According to PBEsol on r2SCAN geometries, vacancy-mediated migration of copper in cubic intermetallic ScAl in Pm-3m (on Al's site, paired with a vacancy of Al) (remark: the same calculation in r2SCAN missed its lab check; the whole cell distorts, so it may depend on the cell's size) has an activation energy of diffusion at a fixed vacancy concentration of 2.64 eV.